Q: What does r²SCAN+rVV10 give for the (001) Nb2Mo surface in I4/mmm, No. 139 (14.6-Å-thick slab) (remark: doubtful: it includes the strain energy of another functional's geometry)?
A: The specific surface energy is 2.9 J m-2.

Q: What does r2SCAN give for a neutral missing tantalum atom in TaPO5 in P4/nmm, No. 129 (simulation box of 28 atoms)?
A: The avg. 1NN radial relaxation around the defect (+ outward, − inward) is -0.023 Å and the maximum host-atom displacement is 0.205 Å.

Q: What does HISS give for Zr2Rh25 in Immm (close pair)?
A: The near-Fermi-level density of states (DOS, window half-width ≈ 0.4 eV) is 0.761 states/eV per atom.

Q: What does HSE06 give for a neutral Hf interstitial in HfTiN in C2/m (36-atom cell, from the pure elements) (remark: doubtful: it includes the strain energy of another functional's geometry)?
A: The formation enthalpy is 8.9 eV.

Q: What does r²SCAN+SOC give for the neutral fluorine interstitial in Cs4TlBi3 in Pmm2, No. 25 (simulation box of 32 atoms)?
A: The near-Fermi-level density of states (DOS, window half-width ≈ 0.4 eV) is 0.396 states/eV per atom.

Task: estimate the r2SCAN result for a neutral Ni vacancy (site 2 of 3) in FePt3Ni2 in Cmmm (36-atom cell).
Answer: near-Fermi-level density of states (DOS, window half-width ≈ 0.4 eV) 0.782 states/eV per atom, spin polarization around the Fermi energy -54.84 %, net spin magnetisation per cell 36.86 Bohr magnetons and largest atomic spin magnetic moment 3.449 Bohr magnetons

Q: What does HSE06 give for a neutral missing tellurium atom (site 7 of 7) in Pb4Cd2SnTe7 in Cm, No. 8 (supercell size: 42 atoms, reference: pure elements) (remark: doubtful: it includes the strain energy of another functional's geometry)?
A: The formation enthalpy is 2.2 eV.

Task: estimate the SevenNet-0 (machine-learned potential) result for La5YAg4 in P4/mmm, No. 123.
Answer: G_VRH 6.94 GPa, Young's modulus E in the Hill approximation 19.78 GPa, elastic constant C11 52.27 GPa, elastic constant C12 38.91 GPa, elastic constant C13 39.79 GPa and elastic constant C33 58.45 GPa

Task: estimate the BEEF-vdW result for W substituting for Cr in CrPd3Au2 in C2/m (1 in 6) (remark: not the ground state; doubtful: it includes the strain energy of another functional's geometry).
Answer: substitution energy 0.2 eV

Q: What does rev-vdW-DF2 give for the (100) surface of LaPdGe2Si in I4mm (4.4 Å film)?
A: The work function is 4.4 eV.

Task: estimate the BLYP result for the (110) NbW2Ge2Si4 surface in I4mm, No. 107 (6.9-Å-thick slab).
Answer: work function 3.7 eV

Q: What does r2SCAN give for a neutral missing lanthanum atom in LaRu2Sb2 in P4/nmm, No. 129 (supercell size: 30 atoms, reference: pure elements)?
A: The formation enthalpy is 4.6 eV.

Task: estimate the HSE06 result for the (110) Ba2PoMnO6 surface in Fm-3m, No. 225 (5.8-Å-thick slab) (remark: not the ground state).
Answer: net magnetization 0.3 μB per atom

Q: What does r2SCAN give for the (010) ordered In0.4Al0.6P0.6As0.4 surface in Cm, No. 8 (8.1-Å-thick slab)?
A: The specific surface energy is 0.8 J m-2.

Task: estimate the HSE12s result for the (10-10) surface of Hf6GeAs2 in P-62m (12.4 Å film).
Answer: theoretical band gap 0.0 eV

Task: estimate the PBEsol result for Tl3AsSe2S in Cm.
Answer: volume per atom 27 Å³/atom

Task: estimate the r2SCAN result for Cd2Hg2ZnS5 in Cm.
Answer: volume per atom 24 Å³/atom

Q: What does HSE06 give for As substituting for S (site 4 of 4) in RbIn5S8 in C2/m (1 in 16)?
A: The theoretical energy separation between the highest filled and lowest empty states is 1.024 eV, the net spin magnetisation per cell is 1 Bohr magnetons and the largest atomic spin magnetic moment is 0.391 Bohr magnetons.

Q: What does HSE06 give for the (101) tetragonal U3Si surface (7.3-Å-thick slab)?
A: The near-Fermi-level density of states (DOS, window half-width ≈ 0.2 eV) is 1.135 states/eV per atom.

Task: estimate the r²SCAN+D3(BJ) result for ordered In0.625Ga0.375Se in Pm, No. 6.
Answer: a 6.787 Å, length of lattice vector b 3.913 Å, lattice constant c 16.63 Å and β (conventional cell) 90.05 degrees

Q: What does mBEEF give for the (10-10) Rh2Co surface in P-3m1, No. 164 (9.1-Å-thick slab)?
A: The work function is 4.7 eV.

Task: estimate the r2SCAN result for BaAu2SiSe4 in I222.
Answer: theoretical band gap 1.1 eV

Task: estimate the r²SCAN+rVV10 result for ordered W0.5Mo0.5S0.5Te1.5 in P3m1, No. 156.
Answer: theoretical energy separation between the highest filled and lowest empty states 0.000 eV

Q: What does LDA give for Ca2Pd in P-62m, No. 189?
A: The near-Fermi-level density of states (DOS, window half-width ≈ 0.2 eV) is 0.505 states/eV per atom.